Simulation summary

Ru (P63/mmc, No. 194), Mn_Ru-C_i pair, 96-site supercell, 3.34 Å apart, sharing 3 host neighbours, C beside 6 Ru / r²SCAN / d_min(C-Ru): 1.99 Å